Simulation summary

crystal	functional	result
BiPO₄(10-10) [P3₁21] grown on ZrO₂(111) [Fm-3m]	r²SCAN+rVV10	shortest distance across 2.04 Å
TiTc(100) [Pm-3m] grown on SnS₂(0001) [P-3m1]	r²SCAN+rVV10	shortest distance across 2.40 Å; interface dipole -2.16 eV
Pm-3m YbIn(110) on F-43m GaN(110)	r²SCAN+rVV10	shortest distance across 2.23 Å; interface dipole -0.82 eV
InTe(100) [Fm-3m] grown on CuSbS₂(001) [Pnma]	r²SCAN+rVV10	shortest distance across 2.65 Å; interface dipole -0.39 eV
NdTe(100) [Fm-3m] grown on 4H SiC(0001)A	r²SCAN+rVV10	shortest distance across 2.35 Å; interface dipole -0.40 eV
Be(0001) [P6₃/mmc] grown on RbHgF₃(110) [Pm-3m]	r²SCAN+rVV10	shortest distance across 1.50 Å; interface dipole 0.26 eV
YB₁₂(100) [Fm-3m] grown on WO₃(001) [P4/nmm]	r²SCAN+rVV10	shortest distance across 1.42 Å; interface dipole -2.34 eV
ErAs(100) [Fm-3m] grown on MoS₂(0001) [R3m]	r²SCAN+rVV10	shortest distance across 3.42 Å; interface dipole -0.54 eV
Li(100) [Im-3m] grown on BaTiF₆(11-20) [R-3m]	r²SCAN+rVV10	shortest distance across 1.84 Å; interface dipole -1.43 eV
BaPd(010) [Cmcm] grown on MgF₂(100) [P4₂/mnm]	r²SCAN+rVV10	shortest distance across 2.65 Å; interface dipole -0.79 eV
C(0001) [P6₃/mmc] grown on Ge(100) [Fd-3m]	r²SCAN+rVV10	shortest distance across 3.37 Å; interface dipole -0.19 eV
PtSi(011) [Pnma] grown on Ta₂O₅(100) [C2/c]	r²SCAN+rVV10	shortest distance across 1.68 Å; interface dipole 0.52 eV